First-principles data

formula  case  theory  remark  IP − IP_bare (each from the bulk valence band edge and averaged over both faces) [eV]
freestanding (010)-oriented HfO2 thin film 2 cation layers thick, cut from the ferroelectric orthorhombic Pca2_1 phase  top and bottom surfaces each with 2 adsorbed H2O per 26 Å² cell, polar direction c  r2SCAN+rVV10  not checked against measurements; the bare film is only metastable; sensitive to the arrangement of H  -0.48
T-phase (P42/nmc) Hf0.5Zr0.5O2 (100) film with 8 layers of metal ions and vacuum on both sides  4 H2O adsorbed on each side of the slab per 37 Å² cell, Hf and Zr on alternating planes, indexed to a 3.6 × 3.6 × 5.2 Å bulk cell  r2SCAN+rVV10  not checked against measurements; the bare film is only metastable; it may have no barrier to the lower form; some molecules are loosely bound and turn easily; sensitive to the arrangement of H; only metastable  0.14